Calculated properties

Within RPBE, an interstitial hydrogen impurity at the (011) twin interface in C54 TiSi₂ (0.88 solute atoms per nm², with a the shortest axis and c the longest) (remark: not checked against measurements) is found to have a segregation energy at the most favorable site relative to the corresponding bulk TiSi₂ site, negative if segregating of -0.44 eV.